## second transition state in the aqueous cleavage of the P-O bond of PO(OH)2-OPO(OH)2 (a cluster model of phosphosilicate glass) by H3PO4, 3 further explicit waters, etchant at 1 mol/L, associative path; at this point: P-O breaks and H transfer
B3LYP-D4/C-PCM results
P-O distance (bond to the leaving group): 2.057 Å
magnitude of the imaginary frequency: 143 cm-1